{"compound": "CrZn₅", "space_group": "Cmmm", "method": "r2SCAN", "cell volume per atom [Å3/atom]": 14.2}
{"compound": "NaTl₃Mo₂O₈", "space_group": "P3̄m1", "method": "r2SCAN", "6s orbital population per Tl atom (occupied states)": 1.9, "thallium 6s band centre (filled states only, valence band top at zero) [eV]": -2.70, "6p orbital population per Tl atom (occupied states)": 0.5, "thallium 6p band centre (filled states only, valence band top at zero) [eV]": -2.98, "4d orbital population per Mo atom (occupied states)": 3.5, "molybdenum 4d band centre (filled states only, valence band top at zero) [eV]": -4.08}
{"compound": "Tl₅PaSe₅", "space_group": "C2/m", "method": "r2SCAN+rVV10", "distance to the convex hull [meV/atom]": 33, "cohesive energy [eV/atom]": 3.69, "ρ_calc [g/cm^3]": 7.79, "formation energy per atom including spin-orbit coupling [eV/atom]": -0.712}
{"compound": "Rb₂Ag₂BaCl₆", "space_group": "C2/m", "method": "r2SCAN+rVV10", "nearest-neighbour Ag–Cl distance [Å]": 2.44, "nearest-neighbour Ba–Cl distance [Å]": 3.02, "nearest-neighbour Rb–Cl distance [Å]": 3.25}
{"compound": "Ba₃NdIrO₆", "space_group": "R3̄c", "method": "r2SCAN shifted to the HSE06 gap", "remark": "4f levels left out", "energy at which direct absorption first reaches 1 per micrometre [eV]": 3.10, "calculated blueshift of the absorption onset from the bandgap [eV]": 0.05, "energy at which direct absorption first reaches 10 per micrometre [eV]": 3.34, "direct absorption coefficient at 589 nm [per μm]": 0.00, "photovoltaic efficiency limit of a 0.5 μm film from direct optical transitions [%]": 3.4}
{"compound": "Sc₄FeRh₅", "space_group": "P4/mmm", "method": "r2SCAN + SOC", "MAE density [MJ/m³]": -0.67, "magnetic anisotropy energy (MAE) [meV per magnetic atom]": -0.67}
{"compound": "Hf₂IrGe", "space_group": "P2₁/m", "method": "r2SCAN", "elastic stiffness constant C44 [GPa]": 95.4, "elastic stiffness constant C55 [GPa]": 62.0, "elastic stiffness constant C66 [GPa]": 97.9, "elastic stiffness constant C15 [GPa]": -29.5, "elastic stiffness constant C25 [GPa]": -5.4, "elastic stiffness constant C35 [GPa]": -20.1}
{"compound": "YZrAs₂", "space_group": "R3̄m", "method": "r2SCAN", "interband ε2 at 0.5 eV": 11, "interband ε2 at 0.75 eV": 7.6, "interband ε2 at 1 eV": 7.7, "interband ε2 at 1.25 eV": 6.3, "interband ε2 at 1.5 eV": 6.7, "interband ε2 at 2 eV": 8.3}
{"compound": "AuTi₃N₂", "space_group": "P6₃/mmc", "method": "r2SCAN", "avg. Bader vol. (Au) [Å³]": 23.3, "avg. Bader vol. (Ti) [Å³]": 8.8, "avg. Bader vol. (N) [Å³]": 11.4}
{"compound": "Y₂MnPt₃Si₄", "space_group": "P4̄m2", "method": "r2SCAN", "magnetic moment [Bohr magnetons per atom]": 0.00}
{"compound": "CaCu4Ga6", "space_group": "P-6m2", "method": "r2SCAN", "lightness in the CIE L*a*b* color space": 87, "CIE 1976 a* coordinate": 1, "yellowness (b*)": 0.00, "C*ab": 1}
{"compound": "Rh2FeSn", "space_group": "Fm-3m", "method": "r2SCAN", "largest local spin moment inside an integration sphere [μ_B]": 3.37}